bare GaAs(110), surface As atom (bonded to 3 Ga, and to Mo of the adsorbate; 0.3 Å below the adsorbate-free surface's top heavy atom) beside intact adsorbed MoO2Cl2, coverage 0.74 per nm²; r2SCAN ΔSCF on r2SCAN+rVV10 geometries (remark: its lab check passed, but had no case like this); core-level As 3d5/2 binding-energy shift (relative to the substrate's own line) 0.27 eV; initial-state part of the As 3d5/2 shift (relative to the substrate's own line) 0.28 eV; final-state (screening) part of the As 3d5/2 shift (relative to the substrate's own line) -0.01 eV